r2SCAN+rVV10 gives VO₂(OH) (metavanadic acid) in Pnma a formation energy per atom of -2.06 eV per atom. r2SCAN+rVV10 gives LiAsSe₂ in Cc a formation energy per atom of -0.64 eV per atom. r2SCAN gives Zr₁₀Sb₇ in P3̄1m a formation energy per atom of -0.83 eV per atom. r2SCAN gives CrMoN₂ in P6₃/mmc a formation energy per atom of -0.49 eV per atom. r2SCAN predicts that CaNiSn in P21/c has a formation energy per atom of -0.48 eV per atom. r2SCAN+rVV10 gives Cs₂KCoF₆ in Fm3̄m a formation energy per atom of -2.84 eV per atom. r2SCAN predicts that Mn₂Rh₂B in P4/mmm has a formation energy per atom of -0.32 eV per atom. As measured, NiO(OH) (phase not stated) has a formation enthalpy of -391.2 kJ/mol (298 K). r2SCAN+U gives NiO(OH) in C2/c a formation energy per atom of -0.95 eV per atom. HSEsol gives CsRbSn₂I₆ in Imm2 a formation energy per atom of -0.99 eV per atom. r2SCAN gives Sc₂PtSi in Fm3̄m a formation energy per atom of -0.90 eV per atom. r2SCAN+rVV10 predicts that GaIr₃Se₅ in P2₁ (no spin) has a formation energy per atom of -0.41 eV per atom. Measurements on Ta2Si (tetragonal, I4/mcm) find a formation enthalpy of -126.4 kJ/mol. PBE gives Ta2Si in Pnma a formation energy per atom of -0.54 eV per atom.